Computed values

[DFT-r2SCAN] cubic In₂O₃, magnesium–silicon defect pair (Mg_In–Si_In), charge 0, C1 symmetry, atom: the defect's Mg, with 5 O as neighbours (remark: the structure may be metastable in r2SCAN; further local modes may be missing): highest single-atom vibrational wavenumber with all other atoms frozen = 339 cm⁻¹, single-atom vibrational frequency along the axis of intermediate stiffness with all other atoms frozen = 298 cm⁻¹, lowest principal Einstein frequency of the atom with the rest of the lattice held fixed = 254 cm⁻¹
[HSE06 at r2SCAN's lattice] monoclinic ZrO₂, oxygen self-interstitial (Oᵢ), charge -2, C1 symmetry, atom: the defect's O, with 3 Zr and 4 O as neighbours: Einstein frequency along the stiffest axis (all other atoms fixed, 72-site supercell, single k-point) = 562 cm⁻¹
[DFT-r2SCAN] ZnTe (F4̄3m), aluminum–nitrogen defect pair (Al_Zn–N_Te), charge 0, C3v symmetry, atom: the defect's N, with 1 Al and 3 Zn as neighbours (remark: further local modes may be missing): highest single-atom vibrational wavenumber with all other atoms frozen = 575 cm⁻¹, single-atom vibrational frequency along the axis of intermediate stiffness with all other atoms frozen = 432 cm⁻¹, lowest principal Einstein frequency of the atom with the rest of the lattice held fixed = 432 cm⁻¹
[RPBE at r2SCAN's lattice] diamond cubic Si, gallium–lithium defect pair (Ga_Si–Liᵢ), charge 0, C3v symmetry, atom: the defect's Li, with 1 Ga and 9 Si as neighbours: Einstein frequency along the stiffest axis (all other atoms fixed, 64-site supercell, single k-point) = 419 cm⁻¹
[DFT-r2SCAN] 4H-SiC (P6₃mc), gallium–sulfur defect pair (Ga_Si–S_C), 4H polytype, charge 0, Cs symmetry, atom: the defect's S, with 3 Si and 1 Ga as neighbours: highest single-atom vibrational wavenumber with all other atoms frozen = 424 cm⁻¹, single-atom vibrational frequency along the axis of intermediate stiffness with all other atoms frozen = 407 cm⁻¹, lowest principal Einstein frequency of the atom with the rest of the lattice held fixed = 369 cm⁻¹
[DFT-r2SCAN] zinc-blende InP (F4̄3m), beryllium–vacancy defect pair (Be_In–Va_P), charge +2, C3v symmetry, atom: the defect's Be, with 3 P as neighbours (remark: the defect has a further local mode, which wasn't calculated; further local modes may be missing): highest single-atom vibrational wavenumber with all other atoms frozen = 519 cm⁻¹, single-atom vibrational frequency along the axis of intermediate stiffness with all other atoms frozen = 519 cm⁻¹, lowest principal Einstein frequency of the atom with the rest of the lattice held fixed = 327 cm⁻¹
[DFT-r2SCAN] HfSiO₄ (I4₁/amd), boron–yttrium defect pair (B_Si–Y_Hf), charge 0, Cs symmetry, atom: the defect's B, with 4 O as neighbours: highest single-atom vibrational wavenumber with all other atoms frozen = 1023 cm⁻¹, single-atom vibrational frequency along the axis of intermediate stiffness with all other atoms frozen = 983 cm⁻¹, lowest principal Einstein frequency of the atom with the rest of the lattice held fixed = 531 cm⁻¹
[DFT-r2SCAN] zinc-blende Si₀.₅Ge₀.₅ (F4̄3m), phosphorus–phosphorus defect pair (P_Ge–P_Si), an ordered alloy, charge 0, C3v symmetry, atom: the defect's P nearest to Ge, with 3 Ge as neighbours: highest single-atom vibrational wavenumber with all other atoms frozen = 326 cm⁻¹, single-atom vibrational frequency along the axis of intermediate stiffness with all other atoms frozen = 326 cm⁻¹, lowest principal Einstein frequency of the atom with the rest of the lattice held fixed = 205 cm⁻¹
[DFT-r2SCAN] monoclinic HfO₂ (P2₁/c), substitutional sodium on the hafnium site (Na_Hf), charge -3, C1 symmetry, atom: the defect's Na, with 7 O as neighbours: highest single-atom vibrational wavenumber with all other atoms frozen = 294 cm⁻¹, single-atom vibrational frequency along the axis of intermediate stiffness with all other atoms frozen = 282 cm⁻¹, lowest principal Einstein frequency of the atom with the rest of the lattice held fixed = 250 cm⁻¹
[HSE06 at r2SCAN's lattice] zircon (ZrSiO₄), lanthanum–phosphorus defect pair (La_Zr–P_Si), charge -2, C1 symmetry, atom: the defect's P, with 3 O and 1 Si as neighbours: highest single-atom vibrational wavenumber with all other atoms frozen = 752 cm⁻¹
[DFT-r2SCAN] ordered Hf₀.₅Zr₀.₅O₂ (Pc), carbon–scandium defect pair (C_O–Sc_Hf), polar orthorhombic phase, Hf and Zr in alternate (001) planes, charge +2, at a 3-fold site of O, C1 symmetry, atom: the defect's C, with 2 O, 1 Zr, 1 Sc and 1 Hf as neighbours: highest single-atom vibrational wavenumber with all other atoms frozen = 950 cm⁻¹, single-atom vibrational frequency along the axis of intermediate stiffness with all other atoms frozen = 758 cm⁻¹, lowest principal Einstein frequency of the atom with the rest of the lattice held fixed = 486 cm⁻¹
[DFT-r2SCAN] cubic Y₂O₃, aluminum–fluorine defect pair (Al_Y–F_O), charge +1, C1 symmetry, atom: the defect's F, with 3 Y and 2 O as neighbours: highest single-atom vibrational wavenumber with all other atoms frozen = 407 cm⁻¹, single-atom vibrational frequency along the axis of intermediate stiffness with all other atoms frozen = 290 cm⁻¹, lowest principal Einstein frequency of the atom with the rest of the lattice held fixed = 203 cm⁻¹
[PBEsol at r2SCAN's lattice] wurtzite AlN (P63mc), O on N's site, charge -1, Cs symmetry, atom: the defect's O, with 3 Al as neighbours: highest single-atom vibrational wavenumber with all other atoms frozen = 676 cm⁻¹
[DFT-r2SCAN] diamond (C), oxygen–oxygen defect pair (O_C–O_C), charge +1, Cs symmetry, atom: the defect's O with the longer distance to its nearest C, with 3 C as neighbours: highest single-atom vibrational wavenumber with all other atoms frozen = 722 cm⁻¹, single-atom vibrational frequency along the axis of intermediate stiffness with all other atoms frozen = 714 cm⁻¹, lowest principal Einstein frequency of the atom with the rest of the lattice held fixed = 636 cm⁻¹
[DFT-r2SCAN] zinc-blende GaAs, arsenic–silicon defect pair (As_Ga–Si_Ga), charge +1, Cs symmetry, atom: the defect's Si, with 4 As as neighbours (remark: the cell may be too small): highest single-atom vibrational wavenumber with all other atoms frozen = 351 cm⁻¹, single-atom vibrational frequency along the axis of intermediate stiffness with all other atoms frozen = 342 cm⁻¹, lowest principal Einstein frequency of the atom with the rest of the lattice held fixed = 336 cm⁻¹
[DFT-r2SCAN] wurtzite GaN, aluminum–nitrogen defect pair (Al_Ga–Nᵢ), charge +1, Cs symmetry, atom: the defect's Al, with 4 N as neighbours: highest single-atom vibrational wavenumber with all other atoms frozen = 510 cm⁻¹, single-atom vibrational frequency along the axis of intermediate stiffness with all other atoms frozen = 491 cm⁻¹, lowest principal Einstein frequency of the atom with the rest of the lattice held fixed = 431 cm⁻¹
[DFT-r2SCAN] rhombohedral AlLaO₃, magnesium–hydrogen defect pair (Mg_Al–Hᵢ), charge -2, C1 symmetry, atom: the defect's H, with 2 La, 4 O and 1 Mg as neighbours (remark: may depend on the cell's size and k-points): highest single-atom vibrational wavenumber with all other atoms frozen = 1839 cm⁻¹, single-atom vibrational frequency along the axis of intermediate stiffness with all other atoms frozen = 1135 cm⁻¹, lowest principal Einstein frequency of the atom with the rest of the lattice held fixed = 1075 cm⁻¹
[DFT-r2SCAN] diamond-cubic Ge (Fd-3m), Al on Ge's site next to interstitial O, at the measured lattice, charge -1, Cs symmetry, atom: the defect's O, with 1 Al and 1 Ge as neighbours: highest single-atom vibrational wavenumber with all other atoms frozen = 867 cm⁻¹, single-atom vibrational frequency along the axis of intermediate stiffness with all other atoms frozen = 345 cm⁻¹, lowest principal Einstein frequency of the atom with the rest of the lattice held fixed = 128 cm⁻¹
[DFT-r2SCAN] sphalerite-type CdTe, fluorine–vacancy defect pair (F_Te–Va_Cd), charge -1, Cs symmetry, atom: the defect's F, with 2 Cd as neighbours: highest single-atom vibrational wavenumber with all other atoms frozen = 336 cm⁻¹, single-atom vibrational frequency along the axis of intermediate stiffness with all other atoms frozen = 164 cm⁻¹, lowest principal Einstein frequency of the atom with the rest of the lattice held fixed = 116 cm⁻¹
[DFT-r2SCAN] monoclinic Ga₂O₃, beryllium–tin defect pair (Be_Ga–Sn_Ga), charge +1, at a 4-fold site of Ga and a 6-fold site of Ga, Cs symmetry, atom: the defect's Be, with 4 O as neighbours: highest single-atom vibrational wavenumber with all other atoms frozen = 701 cm⁻¹, single-atom vibrational frequency along the axis of intermediate stiffness with all other atoms frozen = 624 cm⁻¹, lowest principal Einstein frequency of the atom with the rest of the lattice held fixed = 352 cm⁻¹
[HSE06 at r2SCAN's lattice] α-Al₂O₃ (R3̄c), silicon–zirconium defect pair (Si_Al–Zr_Al), charge 0, C3 symmetry, atom: the defect's Si, with 3 O as neighbours: highest single-atom vibrational wavenumber with all other atoms frozen = 542 cm⁻¹
[HSE06 at r2SCAN's lattice] BN (F-43m), C on B's site next to C on N's site, charge 0, C3v symmetry, atom: the other of the defect's two C, with 1 C and 3 N as neighbours: highest single-atom vibrational wavenumber with all other atoms frozen = 1040 cm⁻¹
[RPBE at r2SCAN's lattice] CuAu-I ordered In₀.₅Ga₀.₅As, sulfur–zinc defect pair (S_As–Zn_Ga), In and Ga in alternate (001) planes (the real alloy is mostly random), charge 0, Cs symmetry, atom: the defect's S, with 1 Ga, 1 Zn and 2 In as neighbours: Einstein frequency along the stiffest axis (all other atoms fixed, 64-site supercell, single k-point) = 246 cm⁻¹
[DFT-r2SCAN] A-La₂O₃, nitrogen–silicon defect pair (N_O–Si_La), charge -2, at a 6-fold site of O, C1 but nearly Cs symmetry, atom: the defect's N, with 1 Si, 5 La and 4 O as neighbours: highest single-atom vibrational wavenumber with all other atoms frozen = 586 cm⁻¹, single-atom vibrational frequency along the axis of intermediate stiffness with all other atoms frozen = 385 cm⁻¹, lowest principal Einstein frequency of the atom with the rest of the lattice held fixed = 377 cm⁻¹
[DFT-r2SCAN] 2H-WS2 (P63/mmc), N on S's site, 2H polytype, at the measured lattice, charge 0, C3v symmetry, atom: the defect's N, with 3 W as neighbours: highest single-atom vibrational wavenumber with all other atoms frozen = 593 cm⁻¹, single-atom vibrational frequency along the axis of intermediate stiffness with all other atoms frozen = 588 cm⁻¹, lowest principal Einstein frequency of the atom with the rest of the lattice held fixed = 581 cm⁻¹
[HSE06 at r2SCAN's lattice] wurtzite ZnO, copper–sodium defect pair (Cu_Zn–Na_Zn), charge -1, Cs symmetry, atom: the defect's Na, with 4 O as neighbours: highest single-atom vibrational wavenumber with all other atoms frozen = 283 cm⁻¹
[DFT-r2SCAN] 2H-MoS₂, oxygen–oxygen defect pair (O_S–O_S), 2H polytype, at the measured lattice, charge 0, D3h symmetry, atom: one of the defect's two O, with 3 Mo and 1 O as neighbours: highest single-atom vibrational wavenumber with all other atoms frozen = 575 cm⁻¹, single-atom vibrational frequency along the axis of intermediate stiffness with all other atoms frozen = 453 cm⁻¹, lowest principal Einstein frequency of the atom with the rest of the lattice held fixed = 451 cm⁻¹
[DFT-r2SCAN] anatase TiO2 (I41/amd), Y on Ti's site next to interstitial H, charge 0, C1 but nearly Cs symmetry, atom: the defect's H, with 1 O as neighbours: highest single-atom vibrational wavenumber with all other atoms frozen = 3532 cm⁻¹, single-atom vibrational frequency along the axis of intermediate stiffness with all other atoms frozen = 902 cm⁻¹, lowest principal Einstein frequency of the atom with the rest of the lattice held fixed = 653 cm⁻¹
[DFT-r2SCAN] CaF₂ (Fm3̄m), lanthanum–oxygen defect pair (La_Ca–O_F), charge 0, C3v symmetry, atom: the defect's O, with 1 La, 3 Ca and 6 F as neighbours: highest single-atom vibrational wavenumber with all other atoms frozen = 503 cm⁻¹, single-atom vibrational frequency along the axis of intermediate stiffness with all other atoms frozen = 374 cm⁻¹, lowest principal Einstein frequency of the atom with the rest of the lattice held fixed = 374 cm⁻¹